Calculated properties

a-ZrO2 with a crystalline AlTi metal gate, interfacial oxygen 2 nm⁻² / r2SCAN with HSE06 band edges (remark: a learned potential made the glass; doubtful) / Φ_Bp 4.105 eV